DFT results

RPA@r²SCAN predicts that rhombohedral CsRhSSe (R3m, No. 160) has an energy of mixing from CsRhSe2 and CsRhS2 in the R-3m structure of 7.158 meV/atom. PET-OMat-S (machine-learned potential) gives rhombohedral Al4Ga3N7 (R-3m, No. 166) an energy of formation of -0.73 eV per atom.